When antifluorite Rb<sub>2</sub>O(110) surface (Fm-3m) (19.0 Å film) is calculated with DFT (LDA), the γ<sub>surf</sub> is 0.45 J m⁻².
When Y<sub>2</sub>Te<sub>3</sub>(001) surface (Fddd) (6.4 Å film) is calculated with vdW-DF3-opt2 (remark: doubtful: it includes the strain energy of another functional's geometry), the γ<sub>surf</sub> is 0.54 J m⁻².
We ran DFT (r2SCAN) on the (11-20) surface of Pb2CdSnTe4 (R3m) (4.5 Å film) and found that its γ<sub>surf</sub> is 0.15 J m⁻².
We ran DFT (r2SCAN) on TaPt<sub>2</sub>(001) surface (Immm) (12.7 Å film) and found that its γ<sub>surf</sub> is 2.45 J m⁻².
When GaAl<sub>5</sub>(11-20) surface (P-6m2) (4.3 Å film) is calculated with optB88-vdW (remark: doubtful: it includes the strain energy of another functional's geometry), the γ<sub>surf</sub> is 0.88 J m⁻².
When PdAu<sub>2</sub>Al<sub>6</sub>(100) surface (Immm) (6.3 Å film) is calculated with PET-OMat-S (machine-learned potential), the γ<sub>surf</sub> is 1.13 J m⁻².
When the (100) surface of Ag4Zn3 (I4/mmm) (4.6 Å film) is calculated with hybrid DFT (HSE06) (remark: doubtful: it includes the strain energy of another functional's geometry), the γ<sub>surf</sub> is 0.98 J m⁻².
We ran PET-OMat-S (machine-learned potential) on the (010) surface of Zn3SeTe2 (Cc) (12.6 Å film) and found that its γ<sub>surf</sub> is 0.26 J m⁻².
We ran PET-OMat-S (machine-learned potential) on Ca<sub>3</sub>Ir<sub>2</sub>B(110) surface (C2/c) (12.2 Å film) and found that its γ<sub>surf</sub> is 0.77 J m⁻².
When the (001) surface of RbSb (P212121) (19.1 Å film) is calculated with DFT-PBEsol, the γ<sub>surf</sub> is 0.16 J m⁻².
When B<sub>5</sub>As<sub>3</sub>Sb<sub>2</sub>(100) surface (C2) (11.7 Å film) is calculated with DFT (LDA) (remark: doubtful: it includes the strain energy of another functional's geometry), the γ<sub>surf</sub> is 1.83 J m⁻².
When PuTe(110) surface (Fm-3m) (6.5 Å film) is calculated with PBEsol+SOC, the γ<sub>surf</sub> is 0.97 J m⁻².
When the (100) surface of NiAl2 (I4/mmm) (4.0 Å film) is calculated with DFT (r2SCAN), the γ<sub>surf</sub> is 1.59 J m⁻².
When CsMgTlCl<sub>6</sub>(11-20) surface (P312) (13.3 Å film) is calculated with DFT (LDA) (remark: doubtful: it includes the strain energy of another functional's geometry), the γ<sub>surf</sub> is 0.27 J m⁻².
When Hf<sub>2</sub>Co<sub>2</sub>In(100) surface (P4/mbm) (3.5 Å film) is calculated with DFT (r2SCAN), the γ<sub>surf</sub> is 1.91 J m⁻².
We ran TM on Hf<sub>2</sub>Zr<sub>3</sub>N<sub>4</sub>(10-11) surface (P-3m1) (10.9 Å film) (remark: doubtful: it includes the strain energy of another functional's geometry) and found that its γ<sub>surf</sub> is 2.47 J m⁻².